Q: What does HSE06 hybrid DFT give for neutral antisite vanadium on the Ti sublattice (site 1 of 2) in Ti₃VMn₄ (P4/mmm, #123) (32-atom cell) (remark: doubtful: the average over energy may be far from the value at the Fermi level itself, and can even change the other way)?
A: The density of states within about 0.4 eV of the Fermi level is 0.764 states/eV per atom.

Task: estimate the OFR2 result for neutral antisite Si on the Nb sublattice in NbNiSi₂ (P4/nmm, #129) (32-atom cell).
Answer: density of states within about 0.4 eV of the Fermi level 0.539 states/eV per atom, spin polarisation near the Fermi level -8.91 % and largest spin moment on one atom 0.263 μB

Q: What does GAM give for Zr-site Y in ZrTaCo₄ (F4̄3m, #216) (1 in 4)?
A: The density of states within about 0.4 eV of the Fermi level is 1.516 states/eV per atom, the spin polarisation near the Fermi level is -31.41 %, the net spin moment of the cell is 17.46 μB and the largest spin moment on one atom is 1.402 μB.

Task: estimate the r2SCAN-L result for a neutral Hf vacancy (12-fold site) in Hf3Ni4Si4 (Immm) (33-atom cell).
Answer: density of states within about 0.4 eV of the Fermi level 0.495 states/eV per atom

Task: estimate the GGA-PBEsol result for Ga substituting for Ni (site 6 of 6) in FeCoNi3 (P3m1) (5.56% Ga).
Answer: density of states within about 0.4 eV of the Fermi level 1.206 states/eV per atom, spin polarisation near the Fermi level -46.49 %, net spin moment of the cell 33.08 μB and largest spin moment on one atom 2.404 μB

Q: What does GGA-PBEsol give for Ag₂IrCu₂₁ (P2/m, #10)?
A: The density of states within about 0.4 eV of the Fermi level is 0.342 states/eV per atom and the energy of mixing from AgCu7 and IrCu7 in the Pmmm structure is 5.837 meV/atom.

Q: What does r2SCAN meta-GGA give for a neutral Zr-site vacancy (14-fold site) in Zr₄Ru₅Ga (P4/mmm, #123) (40-atom cell)?
A: The density of states within about 0.4 eV of the Fermi level is 0.401 states/eV per atom.

Q: What does BEEF-vdW give for neutral antisite Sc on the Ag sublattice in La₂ScAg (P4mm, #99) (32-atom cell)?
A: The density of states within about 0.4 eV of the Fermi level is 1.552 states/eV per atom.

Task: estimate the HSE06 hybrid DFT result for CoCu7 (P21/m).
Answer: density of states within about 0.4 eV of the Fermi level 0.222 states/eV per atom, spin polarisation near the Fermi level -6.02 % and largest spin moment on one atom 2.180 μB

Q: What does HSE06 hybrid DFT give for Pd₂Sn (P6̄2m, #189)?
A: The density of states within about 0.4 eV of the Fermi level is 0.227 states/eV per atom, the shear modulus (Hill average) is 47.51 GPa, the Young's modulus (Hill average) is 128.6 GPa, the elastic constant C11 is 226.4 GPa, the elastic constant C12 is 132.7 GPa and the elastic constant C13 is 117.5 GPa.

Q: What does HSE06 hybrid DFT give for a neutral Pd vacancy in MgLaPd2 (R-3m) (64-atom cell)?
A: The density of states within about 0.4 eV of the Fermi level is 0.393 states/eV per atom.

Q: What does vdW-DF2 give for TaW₂Mo (P4/mmm, #123)?
A: The density of states within about 0.4 eV of the Fermi level is 0.450 states/eV per atom.

Task: estimate the OFR2 result for Al-site In (5-fold site) in YAg₂Al₂ (Cmme, #67) (1 in 12).
Answer: density of states within about 0.4 eV of the Fermi level 0.496 states/eV per atom

Task: estimate the r2SCAN meta-GGA result for Pd-site Au in B19 TiPd (1 in 16).
Answer: density of states within about 0.4 eV of the Fermi level 1.067 states/eV per atom

Task: estimate the BEEF-vdW result for LuPtSi (Fdd2).
Answer: density of states within about 0.4 eV of the Fermi level 0.556 states/eV per atom

Task: estimate the HSE06 hybrid DFT result for a neutral Pd-site vacancy (next to 10 Pd and 2 Ta) in TaPd₇ (C2/m, #12) (32-atom cell).
Answer: density of states within about 0.4 eV of the Fermi level 0.328 states/eV per atom

Q: What does HSE06 hybrid DFT give for Fe-site Ni in Sr₃TiFe₂O₉ (P3̄m1, #164) (1 in 6)?
A: The density of states within about 0.4 eV of the Fermi level is 0.068 states/eV per atom, the spin polarisation near the Fermi level is 84.75 %, the net spin moment of the cell is 20 μB and the largest spin moment on one atom is 3.484 μB.

Q: What does N12 give for La₂Ag₃InAl₄ (P4̄m2, #115)?
A: The density of states within about 0.4 eV of the Fermi level is 0.505 states/eV per atom.

Q: What does SOGGA give for neutral antisite Ti on the Al sublattice in TiCu₂Al (P2/m, #10) (36-atom cell)?
A: The density of states within about 0.4 eV of the Fermi level is 0.846 states/eV per atom.

Q: What does BEEF-vdW give for a neutral As self-interstitial in Sc₅TiAs₆ (C2/m, #12) (36-atom cell)?
A: The density of states within about 0.4 eV of the Fermi level is 0.375 states/eV per atom.

Task: estimate the HSE06 hybrid DFT result for BaHf₃N₄ (P6₃/mmc, #194).
Answer: density of states within about 0.4 eV of the Fermi level 0.229 states/eV per atom

Task: estimate the OFR2 result for CrMn₃S₆ (R3̄, #148).
Answer: density of states within about 0.4 eV of the Fermi level 0.569 states/eV per atom, spin polarisation near the Fermi level -14.23 % and largest spin moment on one atom 2.508 μB

Q: What does HSE06 hybrid DFT give for a neutral O interstitial in TiCu2Ge (P4/mmm) (32-atom cell)?
A: The density of states within about 0.4 eV of the Fermi level is 0.293 states/eV per atom.

Q: What does AM05 give for Pt-site Au in SrMg₂PtSi (I4mm, #107) (1 in 5)?
A: The density of states within about 0.4 eV of the Fermi level is 0.428 states/eV per atom.